Compound, System, Theory, Remark, Initial-state O 1s binding-energy shift (relative to its element's mean in the defect-free film) [eV], Initial-state O 1s binding-energy shift (relative to the same atom without the defect) [eV]
non-crystalline InGaZnO4, "O atom (bonded to 2 In, 1 Ga and 1 Zn; 3.83 Å from the defect) at interstitial H (charge -1; as a hydroxyl; nearest metals Zn at 2.3 Å, Ga at 2.3 Å, Ga at 2.5 Å, Ga at 2.6 Å and Zn at 2.9 Å)", r2SCAN meta-GGA, "not checked against measurements; a learned potential made the glass; it may ionize in a larger cell; metals trap two of the electrons, and in HSE06 such forms are almost never as stable as charge +1; without the cell's charged background, about 0.2 eV higher per unit of positive charge; with the core hole its sign may differ", -0.26, 0.05